{"formula": "Ba2ScNbO6", "sg": "Amm2", "xc": "PBEsol", "remark": "doubtful", "electron effective mass [mₑ]": 1.08}
{"formula": "cuprite (copper(I) oxide)", "case": "-1.2% biaxial strain in the (001) plane", "xc": "LDA", "electron effective mass [mₑ]": 0.96, "expt.": "unstrained Cu2O (cuprite, Pn-3m): electron mass = 0.99 m_e (polaron mass, uncorrected)"}
{"formula": "Mo2SSeTe2", "sg": "Cm", "xc": "rVV10", "remark": "doubtful: the k-points may have missed a band edge, or a crossing of bands", "electron effective mass [mₑ]": 0.72}
{"formula": "tetragonal perovskite PTO", "case": "+3% uniaxial strain along [001], other dimensions held", "xc": "GLLB-SC", "remark": "doubtful", "electron effective mass [mₑ]": 1.12}
{"formula": "ZnGePAs", "sg": "I2_12_12_1", "xc": "PBE", "electron effective mass [mₑ]": 0.04}
{"formula": "SiO2", "sg": "Cc", "case": "-2.4% uniaxial strain along [010]", "xc": "rev-vdW-DF2", "electron effective mass [mₑ]": 0.52, "expt.": "SiO2 (amorphous): electron mass = 0.5 m_e (film, tunnelling effective mass, thermally grown thin oxide, Fowler-Nordheim tunnelling)"}
{"formula": "ScInAlN3", "sg": "C2/m", "xc": "PBE", "remark": "doubtful", "electron effective mass [mₑ]": 0.54}
{"formula": "Rb4MoS4", "sg": "P-43m", "xc": "PBEsol", "remark": "doubtful: the gap is so narrow that the bands may be inverted", "electron effective mass [mₑ]": 0.87}